Simulation summary

wurtzite GaN with Fe on 4.17% of the cation sites, stress-free, one quasi-random Ga46Fe2N48 cell by r²SCAN+rVV10 => mean atomic charge of Ga from Bader analysis 1.67 e, mean atomic charge of Fe from Bader analysis 1.54 e, mean atomic charge of N from Bader analysis -1.66 e
rock salt GaN with Zn on 25% of the cation sites and Ge on 25% of the cation sites, stress-free, one quasi-random Ga24Zn12Ge12N48 cell by r²SCAN+rVV10 => mean atomic charge of Ga from Bader analysis 1.75 e, mean atomic charge of Ge from Bader analysis 2.11 e, mean atomic charge of Zn from Bader analysis 1.22 e, mean atomic charge of N from Bader analysis -1.71 e